First-principles data

DFT (r2SCAN) predicts that Y2Ga in Pmmn has a nearest neighbours (Y–Ga) of 2.92 Å and a nearest neighbours (Y–Y) of 3.14 Å.

hybrid DFT (HSE06) predicts that Rb4NiAs2 in R-3m has a computed band gap of 1.72 eV.

DFT (r2SCAN) gives Pd2MnIn intermetallic in Pmmm a net moment of 0.00 μB per atom.

DFT (r2SCAN) gives RbLi7Ge8 in P63mc an energy above hull of 34 meV/atom, a cohesive energy of 2.95 eV/atom and a density of 3.54 g/cm³.

DFT (r2SCAN) predicts that Ni3Ir intermetallic in I4/mmm has a unscreened plasma energy of free electrons of 5.42 eV, a least unscreened plasma energy over polarisations of 4.08 eV, a plasmonic quality −ε1/ε2 at 633 nm of 0.49, a sunlight absorbed by an opaque piece of 28 %, a daylight through a 10 nm film of 14 % and a width of hyperbolic range of 0.00 eV.

DFT (r2SCAN) predicts that Hf4GaC2Se in P-6m2 has a field gradient Vzz (Ga) of -17.3 ×10²¹ V/m², a field gradient's asymmetry (Ga) of 0.00, a quadrupole coupling size (Ga) of 71.5 MHz, a highest NQR line (Ga) of 35.8 MHz, a field gradient Vzz (C) of 0.26 ×10²¹ V/m² and a field gradient's asymmetry (C) of 0.00.

DFT (r2SCAN) gives Mg2Ni3In3 intermetallic in P6_3/mcm a wavelength (dip in reflectance) of 530 nm and a reflectance (dip in reflectance) of 53 %.

DFT (r2SCAN) gives Mg3Au2Sn intermetallic in P4/mmm a computed band gap with spin-orbit coupling of 0.00 eV.

DFT (r2SCAN) predicts that AgInW2O8 (silver indium tungsten oxide) in P2/c has a mean Bader basin volume (Ag) of 17.8 Å³, a mean Bader basin volume (In) of 11.5 Å³, a mean Bader basin volume (W) of 9.1 Å³ and a mean Bader basin volume (O) of 13.0 Å³.

DFT (r2SCAN) gives SrPdPtAl2 intermetallic in P4/nmm an energy of formation of -0.95 eV per atom.

DFT (r2SCAN) predicts that CaRuPdGe2 in I-4m2 has a volume of 18.2 Å³ per atom.

r2SCAN+U predicts that Cu2NiAsO6 in C2/c has a largest spin moment within a sphere of 1.02 μB and a best other order less best altermagnet of -20 meV per magnetic atom.